Computed values

P2Te3 (P21/c) by PBE+D3(BJ) => average Te-site bond length (2 nearest neighbors) 2.619 Å
Au$_{2}$In$_{2}$O$_{3}$Te$_{3}$ (C2, no. 5) by GGA-PBEsol => average Te-site bond length (2 nearest neighbors) 2.790 Å